formula & symmetry & system & functional & remark & result \\
\hline
Nb0.733W0.267B & Cmcm & random alloy & r2SCAN meta-GGA & - & mixing energy -19.0 meV/atom; interaction parameter -0.194 eV per shared site; density 9.59 g/cm³; volume above Vegard's law -0.4 % \\
(0 0 1)-oriented scheelite scandium vanadate surface & - & outermost layer 2 O, subsurface ScV, from the bulk band edges & HSE06 hybrid DFT & - & ionization potential 8.80 eV \\
Sr2DyNbO6 & P21/c & La on Sr's site & r²SCAN with HSE06 band edges & further charges may be stable; 4f levels left out & transition level above valence band (+1/0) 4.33 eV; transition level below conduction band (+1/0) 0.55 eV \\
ZrHSeBr & R3m & - & r²SCAN+rVV10 & - & exfoliation energy 20.9 meV/Å²; exfoliation energy 58 meV/atom; layer step in vacuum level 1.35 eV; layer thickness between outermost nuclei 3.66 Å \\